Computed values

Q: What does the study of adsorption in HSE06 (starting from r2SCAN's structures) give for the rhombohedral Sc2GeSe(10-14) surface [R-3m]?
A: The HSE06-calculated oxygen adsorption energy ΔE_O is -0.66 eV.

Task: estimate the the study of adsorption in HSE06 (starting from r2SCAN+rVV10's structures) result for the orthorhombic Al2InAs3(110) surface [Cmc21].
Answer: HSE06-calculated oxygen adsorption energy ΔE_O 0.37 eV, HSE06-calculated sulfur adsorption energy ΔE_S 0.03 eV and HSE06 adsorption energy difference ΔE_O* − ΔE_S* 0.35 eV

Task: estimate the the study of adsorption in HSE06 (starting from r2SCAN's structures) result for the tetragonal Hg2Ru6Ta11(001) surface [I4/mmm].
Answer: HSE06-calculated oxygen adsorption energy ΔE_O 2.52 eV

Task: estimate the the study of adsorption in HSE06 (starting from r2SCAN's structures) result for the orthorhombic CuAsSe(100) surface [Pbcn].
Answer: HSE06-calculated oxygen adsorption energy ΔE_O 1.40 eV, HSE06-calculated sulfur adsorption energy ΔE_S 0.74 eV and HSE06 adsorption energy difference ΔE_O* − ΔE_S* 0.67 eV

Q: What does the study of adsorption in HSE06 (starting from r2SCAN's structures) give for the rhombohedral Al4Ag(0001) surface [R-3m]?
A: The HSE06-calculated oxygen adsorption energy ΔE_O is -1.95 eV.

Q: What does the study of adsorption in HSE06 (starting from r2SCAN's structures) give for the monoclinic Sr2Ba4C9(001) surface [C2/m]?
A: The HSE06-calculated oxygen adsorption energy ΔE_O is 0.14 eV, the HSE06-calculated sulfur adsorption energy ΔE_S is -1.71 eV and the HSE06 adsorption energy difference ΔE_O* − ΔE_S* is 1.85 eV.

Q: What does the study of adsorption in HSE06 (starting from r2SCAN+rVV10's structures) give for the tetragonal Zn3CdTe4(102) surface [I-42m]?
A: The HSE06-calculated oxygen adsorption energy ΔE_O is 2.07 eV, the HSE06-calculated sulfur adsorption energy ΔE_S is 0.75 eV and the HSE06 adsorption energy difference ΔE_O* − ΔE_S* is 1.33 eV.

Q: What does the study of adsorption in HSE06 (starting from r2SCAN's structures) give for the trigonal Hg2Ta3Zr2C4(0001) surface [P-3m1]?
A: The HSE06-calculated oxygen adsorption energy ΔE_O is 2.11 eV.

Q: What does the study of adsorption in HSE06 (starting from r2SCAN+rVV10's structures) give for the tetragonal ZnCd2HgTe4(114) surface [P-4m2]?
A: The HSE06-calculated oxygen adsorption energy ΔE_O is 2.05 eV, the HSE06-calculated sulfur adsorption energy ΔE_S is 0.71 eV and the HSE06 adsorption energy difference ΔE_O* − ΔE_S* is 1.33 eV.

Q: What does the study of adsorption in HSE06 (starting from r2SCAN+rVV10's structures) give for the (110) surface of In7AlAs8 [F-43m]?
A: The HSE06-calculated oxygen adsorption energy ΔE_O is 0.36 eV, the HSE06-calculated sulfur adsorption energy ΔE_S is -0.02 eV and the HSE06 adsorption energy difference ΔE_O* − ΔE_S* is 0.39 eV.

Task: estimate the the study of adsorption in HSE06 (starting from r2SCAN+rVV10's structures) result for the (010) surface of Zn2SnSiN4 [Pmn21].
Answer: HSE06-calculated oxygen adsorption energy ΔE_O 2.70 eV, HSE06-calculated sulfur adsorption energy ΔE_S 0.29 eV and HSE06 adsorption energy difference ΔE_O* − ΔE_S* 2.41 eV

Q: What does the study of adsorption in HSE06 (starting from r2SCAN's structures) give for the (01-12) facet of rhombohedral cuprous chromite (CuCrO2) [R-3m]?
A: The HSE06-calculated oxygen adsorption energy ΔE_O is 2.34 eV, the adsorption energy E_ads of CO calculated with the HSE06 hybrid functional is -0.48 eV and the HSE06-calculated ΔE_O* − ΔE_CO* is 2.81 eV.